Simulation summary

Within r2SCAN+rVV10, CoCrV4 (No. 123) is found to have a near-Fermi-level density of states (DOS, window half-width ≈ 0.4 eV) of 0.983 states/eV per atom.

Ir6Hf3Sc2Y (No. 71) was studied in DFT-LDA, where its near-Fermi-level density of states (DOS, window half-width ≈ 0.4 eV) equals 0.607 states/eV per atom.

InVTiC (No. 164) was studied in GGA-PBEsol, where its near-Fermi-level density of states (DOS, window half-width ≈ 0.4 eV) equals 0.520 states/eV per atom.

Within HSE, neutral antisite gallium on the lanthanum sublattice (Ga_La) in Ga4CoRh2La (No. 166) (32-atom supercell) is found to have a near-Fermi-level density of states (DOS, window half-width ≈ 0.4 eV) of 0.367 states/eV per atom.

Within HSE12, palladium-site titanium (Ti_Pd) in pyrite-type palladium diselenide (1 out of 8) is found to have a near-Fermi-level density of states (DOS, window half-width ≈ 0.4 eV) of 0.432 states/eV per atom.

OsFeMn10 (No. 1) was studied in HSE, where its near-Fermi-level density of states (DOS, window half-width ≈ 0.4 eV) equals 0.641 states/eV per atom.

InAu3Sc4 (No. 166) was studied in HSE03, where its near-Fermi-level density of states (DOS, window half-width ≈ 0.4 eV) equals 0.564 states/eV per atom.

FeWV2 (No. 225) was studied in LDA (VWN) (remark: doubtful: the average over energy may be far from the value at the Fermi level itself, and can even change the other way), where its near-Fermi-level density of states (DOS, window half-width ≈ 0.4 eV) equals 0.910 states/eV per atom.

Within SOGGA, Sn8AgCu (No. 21) is found to have a near-Fermi-level density of states (DOS, window half-width ≈ 0.4 eV) of 0.433 states/eV per atom and a formation energy referenced to the Ccce phases of AgSn4 and CuSn4 of 0.160 meV atom⁻¹.

A neutral In vacancy (site 2 of 2) in NiIn2Te4 (I-4) (35-atom cell) was studied in LAK, where its near-Fermi-level density of states (DOS, window half-width ≈ 0.4 eV) equals 0.696 states/eV per atom.

Within r²SCAN, neutral antisite uranium on the platinum sublattice (U_Pt) (next to 3 Al and 6 U) in AlPtU (No. 189) (27-atom supercell) is found to have a near-Fermi-level density of states (DOS, window half-width ≈ 0.4 eV) of 1.037 states/eV per atom, a spin polarization near EF of 35.59 %, a total magnetic moment per cell of 16.67 Bohr magnetons and a largest single-site spin moment (m_max) of 2.030 Bohr magnetons.

HfNi6Sb (P4/mmm) was studied in r2SCAN+rVV10, where its near-Fermi-level density of states (DOS, window half-width ≈ 0.4 eV) equals 0.520 states/eV per atom.